compound & system & theory & longest distance from Ru to its first shell of neighbours [Å] & strain normal to the (100) plane [%] \\
\hline
anduoite (As2Ru) & -0.75% (100) biaxial strain & PBEsol & 2.465 & 0.526 \\